DFT results

- the gas-phase dissociative ionization e⁻ + CH2BrI → CH2I + Br⁺ + 2 e⁻: CCSD(T)//ωB97X-D3(BJ) 0 K thermochemical threshold energy 14.37 eV
- Ni(CH3CH(CH2)NCHCHNCH(CH3)CH3) adsorbed on Ni-terminated δ-Ni2Si(100) (axes b < a < c): rev-vdW-DF2 (remark: this method missed its lab check) formation energy w.r.t. Ni(s) + CH₄(g) + NH₃(g) + H₂(g) 6.52 eV
- AlH₂(Me-amd) adsorbed on the Al/Sc-terminated (111) surface of Al₃Sc, Me-amd: N,N'-dimethylacetamidinate: optB88-vdW//rev-vdW-DF2 (remark: the same calculation in rev-vdW-DF2 missed its lab check; some starts fell apart, so it may be short-lived) E_ads (negative if bound) -1.49 eV, formation energy w.r.t. Al(s) + CH₄(g) + NH₃(g) + H₂(g) 2.34 eV
- gas-phase reaction SiH3(Me-amd) → SiH2(Me-amd) + H, Me-amd: N,N'-dimethylacetamidinato: PBE0-D3(BJ) length of the Si-H bond to the dissociating ligand before dissociation 1.496 Å, total Wiberg-Mayer bond order to the leaving ligand 0.90, relaxed stretching force constant of the bond being broken 262 N/m, q_Bader(LG), reactant (LG = leaving group) -0.70 e, D_e to unrelaxed fragments 393 kJ/mol
- Sn-doped rutile TiO₂ (3 Sn replacing Ti in 8 formula units), one quasi-random cell, stress-free, space group C2, the ideal rutile cell's axes a ≤ b, single domain at 0 K and fixed strain: PBEsol (remark: the same calculation in r2SCAN+rVV10 missed its lab check; functionals give different space groups; the cell is polar, so this may be a frozen ferroelectric's response; undoped rutile TiO2 comes out much too soft) mean static relative permittivity 49.3, static dielectric constant ε_0 in the a direction 50.3, static dielectric constant along b 50.3, zero-frequency relative permittivity for E ∥ c 47.4
- C [Fd3̄m], (N_C + Cᵢ) complex, most stable geometry for each charge state: HSE06 Ω_rel at q = 0 9.7 Å³, lowest (most negative or least positive) strain derivative of the formation energy among defect orientations, (001) biaxial tension, q = 0 -694 meV/%, largest (most positive or least negative) strain derivative of the formation energy among defect orientations, (001) biaxial tension, q = 0 -112 meV/%, minimum ∂E_form/∂ε over orientations, uniaxial tension along [110] with lateral relaxation, charge state 0 -344 meV/%, dE_f/dε for uniaxial stress ∥ [110] (ε > 0 in tension, q = 0, max. over orientations) -45 meV/%
- SiGe (F-43m) with Al on 6.25% of the Ge sites (1.5×10²¹ cm⁻³), ordered alloy, periodic array of neutral dopants, at the undoped r2SCAN lattice, no spin-orbit coupling: TASK on r2SCAN geometries (remark: not checked against measurements) doping-induced valence band edge shift (aligned at the host cores) 0.182 eV, fraction of spectral weight preserved at the valence band edge 96 %, Al-projected weight of the valence-band edge 3.4 %, ΔE_CBM (doped minus undoped, host cores aligned) 0.088 eV, remaining spectral weight at the bottom of the conduction band 98 %, Al-projected weight of the conduction-band edge 1.5 %
- gaseous Bi(OMe)3, name: trimethoxobismuth: ωB97X-D3(BJ) Hirshfeld charge of the bismuth atom 0.73 e, partial charge on each coordinated methoxy group in the Hirshfeld scheme -0.24 e